{"compound": "alpha-bismuth triborate", "method": "r2SCAN", "6s orbital population per Bi atom (occupied states)": 1.8, "VBM-referenced center of mass of the occupied Bi 6s partial DOS [eV]": -7.80, "6p orbital population per Bi atom (occupied states)": 1.3, "VBM-referenced center of mass of the occupied Bi 6p partial DOS [eV]": -3.57, "2p orbital population per B atom (occupied states)": 1.1, "VBM-referenced center of mass of the occupied B 2p partial DOS [eV]": -5.10}